Simulation summary

When Li2AgAl (Fm-3m) is calculated with vdW-DF2, the heat of formation is -0.24 eV atom⁻¹.
When PbMgSSe (Pmm2) is calculated with PET-MAD-S 1.6 (machine-learned potential), the heat of formation is -0.99 eV atom⁻¹.
When TiIrCoAl (P4mm) is calculated with SevenNet-0 (machine-learned potential), the heat of formation is -0.77 eV atom⁻¹.
When NiCu8Pt3 (I-4m2) is calculated with GGA-PBEsol, the heat of formation is -0.09 eV atom⁻¹.
In the lab, AgAsSe2 (phase not stated) shows a formation enthalpy of -54.4 kJ/mol (298 K, EMF). When AgAsSe2 (R-3m) is calculated with PET-OMat-S (machine-learned potential), the heat of formation is -0.07 eV atom⁻¹.
We ran rSCAN on CsRbSnBr3I3 (C2) (remark: doubtful: it includes the strain energy of another functional's geometry) and found that its heat of formation is -1.34 eV atom⁻¹.
We ran PET-OMAD-S+D3(BJ) (machine-learned potential) on β-tin nitride and found that its heat of formation is 0.13 eV atom⁻¹.
We ran GGA-PBE on CaZn2O3 (P3m1) and found that its heat of formation is -1.83 eV atom⁻¹.
When BaSrHfNbO6 (F-43m) is calculated with MACE-MPA-0 (machine-learned potential), the heat of formation is -3.19 eV atom⁻¹.
We ran BLYP on Ta3Al3C5 (P63/mmc) (remark: doubtful: it includes the strain energy of another functional's geometry) and found that its heat of formation is -0.45 eV atom⁻¹.
We ran MS2 on Cd3SnS4 (Pm-3m) (remark: doubtful: it includes the strain energy of another functional's geometry) and found that its heat of formation is -0.49 eV atom⁻¹.
When InGaAlP3 (Cm) is calculated with GGA-PBEsol, the heat of formation is -0.38 eV atom⁻¹.